Calculated properties

NiPtRu2 (P4/mmm) / SevenNet-l3i5 (machine-learned potential) / G_Hill 69.02 GPa / polycrystalline Young's modulus (Hill) 188.2 GPa / elastic stiffness constant C11 288.0 GPa / elastic stiffness constant C12 222.2 GPa / elastic stiffness constant C13 180.5 GPa / elastic stiffness constant C33 329.2 GPa
boron nitride (P-6m2) / vdW-DF-C09 / G_Hill 109.0 GPa / polycrystalline Young's modulus (Hill) 267.9 GPa / elastic stiffness constant C11 947.1 GPa / elastic stiffness constant C12 230.4 GPa / elastic stiffness constant C13 -0.55 GPa [experiment: BN (cubic, F-43m): shear modulus = 409 GPa (isotropic average); BN (hexagonal, P63/mmc): Young's modulus = 84 GPa (ceramic, hot-pressed, parallel direction)]
Al2NAs (P-4m2) / PET-OMAD-S (machine-learned potential) / G_Hill 54.40 GPa / polycrystalline Young's modulus (Hill) 140.7 GPa / elastic stiffness constant C11 188.3 GPa / elastic stiffness constant C12 61.47 GPa / elastic stiffness constant C13 88.92 GPa / elastic stiffness constant C33 165.8 GPa
indium monoselenide (Pnnm), at the lattice parameters of InS / PET-OMAD-S (machine-learned potential) / G_Hill 18.59 GPa / polycrystalline Young's modulus (Hill) 50.23 GPa / frequency of the highest optical mode at Γ in the computed cell 243.0 1/cm / Poisson's ratio (Voigt–Reuss–Hill average) 0.351 / aggregate compressional wave velocity V_P 3.406 km/s / polycrystalline shear wave velocity 1.632 km/s
Ga4NP3 (R3m) / DFT-PBE / G_Hill 44.17 GPa / polycrystalline Young's modulus (Hill) 113.0 GPa / elastic stiffness constant C11 139.7 GPa / elastic stiffness constant C12 67.01 GPa / elastic stiffness constant C13 42.28 GPa / elastic stiffness constant C33 186.9 GPa
defect chalcopyrite CdGa2Se4 (I-4) / DFT-PBE / G_Hill 18.58 GPa / polycrystalline Young's modulus (Hill) 46.65 GPa / elastic stiffness constant C11 47.42 GPa / elastic stiffness constant C12 20.13 GPa / elastic stiffness constant C13 25.87 GPa
TiZrHfN3 (P-3m1), ordered P-3m1 structure with 33% unlike-atom pairs / MACE-MPA-0 (machine-learned potential) / G_Hill 135.6 GPa / polycrystalline Young's modulus (Hill) 346.9 GPa / frequency of the highest optical mode at Γ in the computed cell 506.7 1/cm / ΔE relative to the P3m1 configuration 0.904 meV atom⁻¹ / Poisson's ratio (Voigt–Reuss–Hill average) 0.279 / aggregate compressional wave velocity V_P 7.054 km/s
hcp palladium / PET-OMAD-S (machine-learned potential) / G_Hill 34.23 GPa / polycrystalline Young's modulus (Hill) 97.03 GPa / elastic stiffness constant C11 254.2 GPa / elastic stiffness constant C12 202.8 GPa / elastic stiffness constant C13 141.1 GPa / elastic stiffness constant C33 285.2 GPa [experiment: Pd (fcc, Fm-3m): shear modulus = 44 GPa, Young's modulus = 121 GPa (293 K, dynamic)]
NiPtCo3Fe5 (Amm2) / PET-OMat-S (machine-learned potential) / G_Hill 49.30 GPa / polycrystalline Young's modulus (Hill) 133.8 GPa / Poisson's ratio (Voigt–Reuss–Hill average) 0.357 / aggregate compressional wave velocity V_P 4.709 km/s / polycrystalline shear wave velocity 2.223 km/s / Debye temperature from elastic wave velocities 327.0 K
hexagonal cadmium telluride / DFT-PBE / G_Hill 13.40 GPa / polycrystalline Young's modulus (Hill) 35.73 GPa / elastic stiffness constant C11 54.65 GPa / elastic stiffness constant C12 28.80 GPa / elastic stiffness constant C13 22.66 GPa [experiment: CdTe (F-43m): shear modulus = 13.9 GPa (polycrystal); CdTe (zincblende, F-43m): Young's modulus = 37 GPa]
V3AlO6 (R3) / SevenNet-0 (machine-learned potential) / G_Hill 41.31 GPa / polycrystalline Young's modulus (Hill) 115.2 GPa / elastic stiffness constant C11 248.1 GPa / elastic stiffness constant C12 174.7 GPa / elastic stiffness constant C13 136.3 GPa / elastic stiffness constant C33 245.5 GPa
ordered AlAs0.5Sb0.5 (P-4m2) / PET-MAD-S 1.6 (machine-learned potential) / G_Hill 22.83 GPa / polycrystalline Young's modulus (Hill) 61.01 GPa / elastic stiffness constant C11 97.98 GPa / elastic stiffness constant C12 80.25 GPa / elastic stiffness constant C13 46.57 GPa / elastic stiffness constant C33 60.89 GPa
Zn2Li2NP (R3m) / SevenNet-0 (machine-learned potential) / G_Hill 16.28 GPa / polycrystalline Young's modulus (Hill) 45.34 GPa / elastic stiffness constant C11 83.05 GPa / elastic stiffness constant C12 68.48 GPa / elastic stiffness constant C13 51.00 GPa / elastic stiffness constant C33 128.8 GPa
GaSb (P63mc), on the lattice of InSb / DFT (LDA) / G_Hill 23.97 GPa / polycrystalline Young's modulus (Hill) 50.12 GPa / elastic stiffness constant C11 52.08 GPa / elastic stiffness constant C12 3.19 GPa / elastic stiffness constant C13 -0.78 GPa / elastic stiffness constant C33 58.05 GPa [experiment: unstrained GaSb (F-43m): Young's modulus = 85 GPa (polycrystal, 298 K); unstrained GaSb (phase not stated): shear modulus = 34.2 GPa (isotropic average)]
Zn4GeSiO8 (I-4) / SevenNet-0 (machine-learned potential) / G_Hill 39.16 GPa / polycrystalline Young's modulus (Hill) 106.1 GPa / elastic stiffness constant C11 150.1 GPa / elastic stiffness constant C12 103.7 GPa / elastic stiffness constant C13 106.3 GPa / elastic stiffness constant C33 163.2 GPa
Sn2CuCoTa2 (P3m1) / PET-OMat-S (machine-learned potential) / G_Hill 51.10 GPa / polycrystalline Young's modulus (Hill) 135.7 GPa / elastic stiffness constant C11 220.2 GPa / elastic stiffness constant C12 126.9 GPa / elastic stiffness constant C13 98.31 GPa / elastic stiffness constant C33 140.8 GPa
ordered Sn0.625Si0.375 (P-43m) / DFT-PBEsol (remark: doubtful) / G_Hill 26.69 GPa / polycrystalline Young's modulus (Hill) 69.00 GPa / elastic stiffness constant C11 82.86 GPa / elastic stiffness constant C12 41.71 GPa / elastic stiffness constant C44 31.77 GPa / Poisson's ratio (Voigt–Reuss–Hill average) 0.292
Al2Ga5PAs6 (R3m) / GFN1-xTB (tight binding) / G_Hill 28.92 GPa / polycrystalline Young's modulus (Hill) 73.66 GPa / elastic stiffness constant C11 99.07 GPa / elastic stiffness constant C12 36.65 GPa / elastic stiffness constant C13 30.63 GPa / elastic stiffness constant C33 94.15 GPa
wurtzite gallium(III) arsenide / DFT-r2SCAN / G_Hill 46.48 GPa / polycrystalline Young's modulus (Hill) 115.3 GPa / elastic stiffness constant C11 142.3 GPa / elastic stiffness constant C12 47.49 GPa / elastic stiffness constant C13 30.53 GPa [experiment: GaAs (F-43m): shear modulus = 47 GPa (polycrystal, 298 K), Young's modulus = 117 GPa]
ordered Sc0.6Al0.2Ga0.2N (Cm) / PET-OMat-S (machine-learned potential) / G_Hill 106.8 GPa / polycrystalline Young's modulus (Hill) 269.9 GPa / Poisson's ratio (Voigt–Reuss–Hill average) 0.263 / aggregate compressional wave velocity V_P 8.410 km/s / polycrystalline shear wave velocity 4.768 km/s / Debye temperature from elastic wave velocities 717.3 K
Cs2FBr (P4/mmm) / PET-MAD-S 1.6 (machine-learned potential) / G_Hill 7.34 GPa / polycrystalline Young's modulus (Hill) 18.94 GPa / elastic stiffness constant C11 24.81 GPa / elastic stiffness constant C12 15.95 GPa / elastic stiffness constant C13 5.14 GPa / elastic stiffness constant C33 32.91 GPa
AgCoMn2Sb2 (R3m) / PET-OMat-S (machine-learned potential) / G_Hill 31.06 GPa / polycrystalline Young's modulus (Hill) 83.34 GPa / elastic stiffness constant C11 127.2 GPa / elastic stiffness constant C12 72.50 GPa / elastic stiffness constant C13 63.70 GPa / elastic stiffness constant C33 134.5 GPa
cooperite (platinum monosulfide) / DFT-PBEsol / G_Hill 33.74 GPa / polycrystalline Young's modulus (Hill) 94.12 GPa / elastic stiffness constant C11 211.1 GPa / elastic stiffness constant C12 66.08 GPa / elastic stiffness constant C13 139.6 GPa
double perovskite LiBa2ReO6 (Fm-3m) / MACE-MPA-0 (machine-learned potential) / G_Hill 36.88 GPa / polycrystalline Young's modulus (Hill) 95.73 GPa / elastic stiffness constant C11 107.1 GPa / elastic stiffness constant C12 64.89 GPa / elastic stiffness constant C44 53.56 GPa / Poisson's ratio (Voigt–Reuss–Hill average) 0.298
ordered Ga0.5Al0.5As0.5Sb0.5 (Pmm2) / DFT-PBE / G_Hill 33.30 GPa / polycrystalline Young's modulus (Hill) 82.84 GPa
cadmium(II) sulfide (F-43m), at the lattice parameters of CdSe / DFT-PBEsol / G_Hill 19.92 GPa / polycrystalline Young's modulus (Hill) 49.55 GPa / elastic stiffness constant C11 49.38 GPa / elastic stiffness constant C12 23.58 GPa / elastic stiffness constant C44 26.67 GPa [experiment: unstrained CdS (hexagonal, P63mc): shear modulus = 15 GPa (293 K, polycrystal average from single-crystal data), Young's modulus = 42 GPa (293 K, polycrystal average from single-crystal data)]
HgCd5Te6 (P3m1) / Stillinger-Weber (force field) / G_Hill 18.94 GPa / polycrystalline Young's modulus (Hill) 49.49 GPa / elastic stiffness constant C11 69.27 GPa / elastic stiffness constant C12 30.89 GPa / elastic stiffness constant C13 27.61 GPa / elastic stiffness constant C33 72.45 GPa
ordered Mg0.5Zn0.5O (Pmn21) / DFT-PBE / G_Hill 37.22 GPa / polycrystalline Young's modulus (Hill) 100.6 GPa
HgAs2O6 (P-31m) / DFT-PBEsol / G_Hill 42.10 GPa / polycrystalline Young's modulus (Hill) 114.7 GPa / elastic stiffness constant C11 298.9 GPa / elastic stiffness constant C12 145.8 GPa / elastic stiffness constant C13 77.15 GPa
AlYN2 (P3m1) / MACE-MPA-0 (machine-learned potential) / G_Hill 83.68 GPa / polycrystalline Young's modulus (Hill) 217.3 GPa / elastic stiffness constant C11 304.1 GPa / elastic stiffness constant C12 139.9 GPa / elastic stiffness constant C13 82.89 GPa / elastic stiffness constant C33 399.3 GPa
HfAuGe (I4/mmm) / PET-MAD-S 1.6 (machine-learned potential) / G_Hill 45.54 GPa / polycrystalline Young's modulus (Hill) 123.7 GPa / elastic stiffness constant C11 206.2 GPa / elastic stiffness constant C12 149.5 GPa / elastic stiffness constant C13 95.94 GPa / elastic stiffness constant C33 215.7 GPa
caesium arsenide (Fm-3m), 2 GPa / PBE+D3(BJ) / G_Hill 7.59 GPa / polycrystalline Young's modulus (Hill) 20.45 GPa / elastic stiffness constant C11 24.45 GPa / elastic stiffness constant C12 21.38 GPa / elastic stiffness constant C44 18.57 GPa